First-principles data

- LuCr0.5Ni0.5O3 (Pnma, no. 62), random mixed crystal: r2SCAN+U site-averaged size of the atomic-sphere spin moment on chromium 2.20 Bohr magnetons, site-averaged size of the atomic-sphere spin moment on nickel 1.37 Bohr magnetons
- ZnBeSe2 (I-42d, no. 122), Se(i) diffusion, path: the easiest that leads in all three directions: r2SCAN on a learned potential's paths 3D migration barrier 0.26 eV
- Mg3(BO3)2 (Pnnm, no. 58), point defect Li(Mg), Wyckoff site 2a, x = 0, y = 0, z = 0: HSE06 (remark: further charges may be stable) acceptor ionization energy (0/-1) 1.00 eV, acceptor level (0/-1) below E_c 6.27 eV
- Pa3Rh3Sb4 (I-43d, no. 220), point defect Se(Sb): HSE06 (remark: further charges may be stable) donor level (+1/0) above E_v 0.52 eV, donor ionization energy (+1/0) 0.39 eV
- CrSe3 (P2_1/c, no. 14): HSE06 theoretical monolayer bandgap E_g 1.71 eV
- Sc4Ir2Cu(01-12) slab (R-3m, no. 166), top layer Cu, then 2 Sc and, on the other side, top layer 2 Sc, then 2 Ir: r2SCAN avg. surface energy γ_s 1.38 J/m2, mean tensile surface stress averaged over in-plane directions 2.8 N/m
- V5Te8(11-1) slab (C2/m, no. 12), top layer 2 Te, then V2Te2: r2SCAN+rVV10 local magnetic moment of the topmost V atoms 1.68 Bohr magnetons
- Nb3VSn2C2 (P3m1), (10-10) surface, ending in Sn (out of NbVSn) over 2 Nb (out of Nb2Sn) and 2 C: r2SCAN E_vac − E_F 3.75 eV
- Cu2MgSiS4 (Pmn2_1, no. 31), Cu(i) diffusion, ion charge: 1, path: the easiest: HSE06 on a learned potential's paths migration energy 0.16 eV
- Cu2MgSiTe4 (I-42m, no. 121), point defect Si(Mg): r2SCAN+rVV10 with HSE06 band edges (remark: further charges may be stable) luminescence band width at 300 K for capture of an electron by the defect with charge +1 0.29 eV
- Zr5Si3N(0001) slab (P6_3/mcm, no. 193), top layer a half-occupied layer of Zr2N, then Zr3Si3: r2SCAN surface energy γ 2.00 J/m2
- CdGaAsS (R3m, no. 160), point defect S(As), optimal growth conditions for forming the defect: r2SCAN with HSE06 band edges ΔH_f (E_F = E_VBM + E_g/2) 0.23 eV
- HfTi2Ni4Sb4(101) slab (I-42m, no. 121), top layer a half-occupied layer of Sb, then Ni, from the bulk band edges: r2SCAN electron affinity 3.98 eV
- 4H-SiC (P63mc), Al on Si's site next to Al on Si's site: r2SCAN lowest energy found relative to the nearest-neighbour configuration for defects 4.36 Å apart in charge state -2 -0.19 eV
- Ru6ZnSi5(011) slab (Immm, no. 71), top layer Ru, then Si and Ru: r2SCAN E_vac − E_F 4.15 eV
- kagome CoSn, Co vacancy hopping, path: the easiest: r2SCAN on a learned potential's paths migration energy 1.66 eV